## low-cristobalite SiO2(101) with 4.9 single silanol groups per square nanometre, reaction O-Hf(C5H5)(NMe2)2* + NH3 → O-Hf(C5H5)(NH2)(NMe2)* + HNMe2 (co-reactant's ligand exchange; following O-H* + HfCp(NMe2)3 → O-Hf(C5H5)(NMe2)2* + HNMe2; the grafted Hf is bonded to one O of the surface), 1.63 nm² supercell
transition-state theory on rev-vdW-DF2//r2SCAN+rVV10 results
remark: r2SCAN+rVV10 missed its lab check on barriers; a higher saddle may lie on the way; a lower path may exist
log10 of the reaction rate per free site in s⁻¹ from the gas at 1 Torr and 100 °C: -4.5
log10 of the reaction rate per free site in s⁻¹ from the gas at 1 Torr and 200 °C: -3.1
log10 of the reaction rate per free site in s⁻¹ from the gas at 1 Torr and 300 °C: -2.2
log10 of the reaction rate per free site in s⁻¹ from the gas at 1 Torr and 400 °C: -1.6
log10 of the rate constant in s⁻¹ from the adsorbed state at 100 °C: -2.4
log10 of the rate constant in s⁻¹ from the adsorbed state at 200 °C: 0.7

## low-density a-InGaZnO4 model with ρ = 4.75 g·cm⁻³, O atom (bonded to 3 In; 3.29 Å from the defect) at an O vacancy (charge 0; the missing O was bonded to 2 In, 1 Ga and 1 Zn; nearest metals Ga at 2.0 Å, Zn at 2.5 Å, In at 2.6 Å, In at 2.9 Å and Zn at 3.3 Å)
r2SCAN results
remark: such values missed their lab check; a learned potential made the glass
C_Q(¹⁷O): 5.58 MHz
η (EFG): 0.80